Calculated properties

[ωB97M-V/SMD//B3LYP-D4 with 12 explicit outer waters] aqueous [WF2(OH)3(H2O)]⁻ ion, octahedral triplet, two unpaired electrons: summed IAO partial charge of the outer waters = -0.22 e